With r2SCAN meta-GGA, we obtain for HfNb2As (space group Cmcm) a density of states at the Fermi level of 0.43 per eV per atom.

Calculations on rhombohedral Tl6SeO12 (space group #148) with r2SCAN meta-GGA yield a density of states at the Fermi level of 0.018 per eV per atom.

With r2SCAN meta-GGA, we obtain for CaNi2CuGa4 (space group R-3m) a density of states at the Fermi level of 0.39 per eV per atom.

With r2SCAN meta-GGA, we obtain for orthorhombic Y6ScPd3 (space group #36) a density of states at the Fermi level of 0.88 per eV per atom.

With r2SCAN meta-GGA, we obtain for orthorhombic MgRhSi2 (space group #63) a density of states at the Fermi level of 0.28 per eV per atom.

Calculations on LaMg6Ni6 (space group Immm) with r2SCAN meta-GGA yield a density of states at the Fermi level of 0.46 per eV per atom.

Calculations on hexagonal Y2Pd3Zn (space group #194) with r2SCAN meta-GGA yield a density of states at the Fermi level of 0.55 per eV per atom.

With r2SCAN meta-GGA, we obtain for AmSeS (space group P21/c) a density of states at the Fermi level of 1.04 per eV per atom.